Simulation summary

1. HfSiO4 (I41/amd), Ir on Si's site, with the pure elements as reservoirs: HSE (remark: an unsure finite-size correction; a hybrid suits this metal reservoir poorly; not checked against measurements) formation energy with Fermi level at valence band top (charge -5) 35.79 eV
2. cubic Al1 As4 In3 (P-43m), platinum replacing indium, ordered phase of the alloy: DD-RSH-CAM (remark: spin-orbit coupling matters here, and is left out; less sure for a partly filled d or f shell) transition level above valence band (+1/0) 0.24 eV, transition level below conduction band (+1/0) 0.92 eV, transition level above valence band (0/-1) 0.65 eV, transition level below conduction band (0/-1) 0.50 eV
3. Co (Fm-3m), P migration by the interstitial mechanism, ferromagnetic, under 1 bar of P2, as if the solution stayed dilute and no compound formed: RPBE + harmonic transition-state theory (remark: not checked against measurements) log10 of the permeability in atoms/(m s) (100 °C) -4.5, log10 of the permeability in atoms/(m s) (400 °C) 5.7, log10 of the permeability in atoms/(m s) (800 °C) 10.5
4. α-cristobalite SiO2(101) surface with 4.9 single silanol groups per nm², band of the O-H stretch of weakly hydrogen-bonded OH bonded to Si (the lower in wavenumber of 2 such; one mode per cell) at the reacting site before the step O-H* + SiH2I2 → O-SiH2I* + HI, in-plane cell area of 1.6 nm²: r2SCAN+rVV10 (remark: such values missed their lab check in r2SCAN+rVV10; rough for a hydrogen-bonded group) anharmonic wavenumber (Morse estimate) 3500 cm-1
5. aqueous reduction reaction [Cr(NH3)(H2O)5]³⁺ + e⁻ ⟶ [Cr(NH3)(H2O)5]²⁺: r2SCAN-D4/SMD//B3LYP-D4 with 12 explicit outer waters (remark: the method's mean absolute error on like measurements is 0.30 V) standard reduction potential vs SHE -0.99 V
6. amorphous indium gallium zinc oxide with an atomic ratio of In:Ga:Zn = 1:2:1, Zn atom (bonded to 4 O; 3.77 Å from the defect) at interstitial H (charge -1; as H on metal; nearest metals In at 1.7 Å, Ga at 1.8 Å, Ga at 2.5 Å, Zn at 3.1 Å and Ga at 3.4 Å): HSE06 on r2SCAN geometries (remark: such values missed their lab check; a learned potential made the glass; usually not the lowest form at this charge; includes a lasting rearrangement of the glass) quadrupole coupling C_Q of ⁶⁷Zn 25.7 MHz
7. bare Cu2O (111) substrate, N atom (in C5H8N2; bonded to 3 C; one of 2 alike) of reacted 1,3-dimethylimidazol-2-ylidene (turned into C5H8N2O (with O from the slab, with no bond to the surface)), θ = 0.81 nm⁻²: HSE06 ΔSCF on r2SCAN+rVV10 geometries (remark: not checked against measurements; another termination may be more stable; the surface is metastable, as it has a lower form; includes a rearrangement of the slab; other products may be lower; less sure, as electrons probably drifted into a level that the hole pulls down) core-level N 1s binding-energy shift (relative to N bonded to 3 C in gaseous IMe) 0.58 eV
8. AlN(0001), with three F for every four top Al atoms, surface Al atom (bonded to 3 N, and to C of the adsorbate; 1.7 Å below the adsorbate-free surface's top heavy atom) beside intact adsorbed InMe3, coverage 1.00 per nm²: HSE06 ΔSCF on r2SCAN+rVV10 geometries (remark: its lab check passed, but had no case like this; the slab has an unscreened polarization field; partly dissociated, with a bond stretched by over 18%; the slab's own field lowers the top's lines by roughly 0.55 eV against the substrate's; at best metastable, as a reacted form is lower; a bond of the surface opens) core-level Al 2p3/2 binding-energy shift (relative to the substrate's own line) -0.71 eV
9. Hf0.5Zr0.5O2:Se in the polar Pca21 orthorhombic phase, 1.56% anion-site substitution, zero stress, one Hf16Zr16O63Se special quasirandom structure (SQS): HSE (remark: not checked against measurements) lattice constant a 5.270 Å, lattice constant b 5.077 Å, lattice constant c 5.098 Å
10. F-terminated monoclinic HfO2(001) (7.6 bridging F/nm²), surface Hf atom (bonded to 5 O and 2 F, and to F of the adsorbate; 1.3 Å below the adsorbate-free surface's top heavy atom) beside reacted NF3 (split into NO (with O from the slab, with no bond to the surface) and 3 × F (on Hf)), θ = 0.95 nm⁻²: r2SCAN+rVV10 (remark: one of several forms of this termination; the surface is metastable, as it has a lower form; other products may be lower) shortest bond length Hf-O 2.03 Å, longest bond length Hf-O 2.34 Å, shortest bond length Hf-F 2.06 Å, longest bond length Hf-F 2.33 Å, bond length Hf-F (to the adsorbate) 2.01 Å
11. cubic Ni1 Si2 (Fm-3m), silver replacing silicon, Δμ_i ≤ 0 and vacancy E_f ≥ 0 as the only bounds on the rich limits, no limits from other compounds: PBEsol on r2SCAN geometries (remark: not checked against measurements) solution energy (Ni-rich, Ag from bulk Ag) -0.28 eV, solution energy (Si-rich, Ag from bulk Ag) 0.40 eV
12. gas-phase dissociative electron attachment e⁻ + V(NtBu)I3 → V(NtBu)I2⁻ + I: PBE0-D3(BJ)//ωB97X-D3(BJ) (remark: not checked against measurements; the double hybrid and the other functionals disagree) thermochemical threshold energy at 0 K -0.40 eV
13. cubic diamond (C), defect pair of a substitutional sulfur dopant and a substitutional magnesium dopant, charge 0, atom: S with 3 C at 1.74 Å and 1 Mg at 2.15 Å, part of the defect: PBEsol ΔSCF on r2SCAN geometries (remark: such values missed their lab check, which had only other elements; one k-point can split like atoms by about 0.3 eV) core-level S 2p binding-energy shift (relative to S on C's site at charge +2) -4.64 eV
14. H adatom on CH3-precovered, Si-terminated Mo3Si(110) (7.4 CH3 per nm²), in-plane cell area 1.35 nm²: rev-vdW-DF2 (remark: this method missed its lab check on clean surfaces; the layer rearranges into a lower form than its reference) formation energy (against H2(g)) -0.25 eV, change in adsorption energy from the clean surface (positive if weaker) -0.16 eV
15. reaction SiF3-OAl(OH)2(H2O) + HF2⁻ (aqueous Si–O cleavage, Al silicate cluster model), 3 extra explicit H2O, [etchant] = 1 M, second alternative to the lowest path found, associative: r2SCAN-D4/SMD//B3LYP-D4 (remark: this method missed its lab check; the metal has fewer neighbors than in many solids, so may react far more easily than its film; the metal may hold too few waters; forms with a further bridge, which can be much lower, were left out) Gibbs energy barrier at 25 °C (largest rise from the reactants or any minimum reached first) 51.0 kJ/mol
16. the reaction SiI2OC(CH3)(CHC(CH3)(O))* → acac* + SiI2* on Ni/Si-terminated NiSi(010) (axes b < a < c), acac: acetylacetonate: optB88-vdW//rev-vdW-DF2 (remark: not checked against measurements) reaction energy (each species adsorbed separately) -0.73 eV